Calculated properties

formula	symmetry	case	method	remark	result
rutile germanium(IV) oxide	P4_2/mnm	Cr on the Ge site, μ_tot(q = 0) = 2 μB, μ_tot(q = -1) = 3 μB	r2SCAN	such values missed their lab check	relaxation energy (charge 0, from the geometry of charge -1) 0.76 eV; Huang Rhys factor (charge 0, from the geometry of charge -1) 9.4; effective phonon energy (charge 0, along the 0/-1 configuration coordinate) 74 meV; relaxation energy (charge -1, from the geometry of charge 0) 0.78 eV; Huang Rhys factor (charge -1, from the geometry of charge 0) 9.6; effective phonon energy (charge -1, along the 0/-1 configuration coordinate) 76 meV
GaN (gallium mononitride)	-	complex of Al on the Ga site and a Ga vacancy defect, μ_tot(q = -1) = 2 μB, μ_tot(q = -2) = 1 μB	DD-r²SCAN	such values missed their lab check	emission width at 0 K (electron capture at charge -1) 0.42 eV; emission width at 0 K (hole capture at charge -2) 0.38 eV
the reaction 2 WOF4(g) + 3/2 SiH4(g) → W(s) + WO2F2(g) + 3/2 SiF4(g) + 3 H2(g)	-	-	CCSD(T) with measured sublimation enthalpies	-	reaction enthalpy at 298 K -5.69 eV
aqueous-phase reaction of OH⁻ with Si(SiH3)F2-SiH3 (Si cluster model) that breaks the Si-Si bond	-	microsolvated by 2 extra waters, 1 mol/L etchant, associative route	PBE0-D3(BJ)/SMD//B3LYP-D4	this method missed its lab check; no saddle was found, so a constrained structure stands in for it; in ωB97M-V/SMD it lies below a neighboring minimum, so is no barrier from that side	Gibbs energy of the first transition state relative to the separated reactants (Si-O forms, 25 °C) 36.0 kJ/mol
CH3/Ir(211) (methylcyclopentadienyl precoverage 1.6 nm⁻²)	-	A = 1.82 nm²	optB88-vdW//rev-vdW-DF2	the same calculation in rev-vdW-DF2 missed its lab check on clean surfaces; the clean surface's cell may differ in width	change in adsorption energy from the clean surface (positive if weaker) 0.10 eV
α-aluminum(III) oxide	R-3c	complex of F on the O site and Y on the Al site, charge 0, spin 1/2, about C1 symmetry, nucleus: Y with 6 O at 2.08 to 2.97 Å and 1 F at 2.12 Å, part of the defect and with the most spin	PBEsol on HSE06 geometries	hardly checked against measurements for such a metal; this charge is never the stable one; the orbital term is left out, and may be large; the isotropic part lacks core polarization	isotropic ⁸⁹Y hyperfine coupling a -53.0 MHz; axial ⁸⁹Y hyperfine coupling b (A∥ = a + 2b) -6.59 MHz
α-quartz silicon(IV) oxide	-	complex of C on the O site and Ga on the Si site, energetically preferred configuration in each charge state	DD-r²SCAN	not checked against measurements	relaxation volume (charge 0) -0.8 Å³
melt-quenched amorphous InGaZnO4 (quench rate 3 K/ps)	-	Zn atom (bonded to 4 O; 3.40 Å from the defect) at an O vacancy with one H 2.1 Å away (charge -1; as H on metal; the missing O was bonded to 2 In, 1 Ga and 1 Zn; the metals nearest to the vacant site are In at 1.3 Å, In at 2.1 Å, Ga at 2.3 Å, Zn at 2.7 Å and Ga at 3.4 Å)	HSE06 on r²SCAN geometries	such values missed their lab check; a learned potential made the glass; metals trap two of the electrons, and in HSE06 such forms are almost never as stable as charge +1	quadrupole coupling C_Q of ⁶⁷Zn 22.4 MHz